Calculated properties

HfO2(-111) (monoclinic, hydroxylated, 2.3 terminal OH nm⁻² + 2.3 bridging OH nm⁻²), Ru atom (in C8H10O2Ru; bonded to 6 C, and to O of the surface) of the adsorbed product of the step Ru(dmbd)(CO)3 → Ru(dmbd)(CO)2* + CO (dmbd = 2,3-dimethylbutadiene), at a coverage of 0.76/nm² by PBEsol ΔSCF on r2SCAN+rVV10 geometries (remark: not checked against measurements; the product may have lower forms; less sure for a transition metal in a compound) => core-level Ru 3d5/2 binding-energy shift (relative to Ru bonded to 7 C in gaseous Ru(dmbd)(CO)3) -1.13 eV
Si-terminated bare CoSi2(111) surface (outermost trilayer Si-Co-Si), Ru atom (bonded to 4 O, and to Co of the surface) of intact adsorbed RuO4, at a coverage of 0.91/nm² by PBEsol ΔSCF on r2SCAN+rVV10 geometries (remark: not checked against measurements; partly dissociated, with a bond stretched by over 18%; may be in another magnetic state; at best metastable, as a reacted form is lower; a bond of the surface opens; less sure for a transition metal in a compound) => EB(Ru 3d5/2) + Φ(adsorbate-free surface) − EB(Ru 3d5/2 of Ru bonded to 4 O in gas-phase RuO4) -9.63 eV